DFT results

PBEsol predicts that Ga2BiAsO8 (Cmmm) has a computed bandgap energy of 0.00 eV.

PBEsol predicts that NbMo2RuN4 (No. 156) has a room-temperature resistivity of 55.9 micro-ohm cm.

r2SCAN predicts that Zn2SeS (No. 115) (superlattice period 2 + 2) has a calculated density of 4.756 g/cm^3, a mean NN distance of 2.383 Å, an a-axis lattice constant of 3.911 Å, a lattice constant c of 11.04 Å, an average distance between S and its 4 nearest neighbours of 2.351 Å and an average distance between Se and its 4 nearest neighbours of 2.437 Å.

PBEsol predicts that BaCa4Cd (No. 123) (+1.5% equibiaxial strain in (001)) (remark: without LO-TO splitting) has a top zone-centre optical mode of 174 cm⁻¹.

LDA gives SrCoSi (P4/nmm) a heat of formation of -0.56 eV atom⁻¹.

PBEsol gives La4Se5S (No. 6) (remark: doubtful) a mean clamped-ion dielectric constant of 8.093 and a polarization-averaged long-wavelength refractive index of 2.845.

AM05 predicts that Sr2Mg2Ag4Al3In (Cm) (remark: doubtful: it includes the strain energy of another functional's geometry) has a heat of formation of -0.22 eV atom⁻¹.

PBEsol predicts that ZrWGeSi3 (P4mm) has a single-crystal elastic constant C33 of 335.5 GPa, a single-crystal elastic constant C44 of 174.6 GPa, a direction-averaged ω_p of 4.566 eV, a free-carrier plasma energy in the ab plane of 5.092 eV, an unscreened plasma frequency along c of 3.269 eV and a mean ρ_0 × λ over crystal directions of 16.37 10⁻¹⁶ Ω m².